BiP2O6 (space group Cmcm)
functional: DFT (r2SCAN)
formation energy: -1.99 eV per atom

ScAsTe (space group P4/nmm)
functional: DFT (r2SCAN)
formation energy: -1.08 eV per atom

RbAg(SO4)2 (space group C2/m)
functional: DFT (r2SCAN)
formation energy: -1.32 eV per atom

orthorhombic Cu5Ga7La (space group Imm2, orthorhombic)
functional: DFT (r2SCAN)
formation energy: -0.27 eV per atom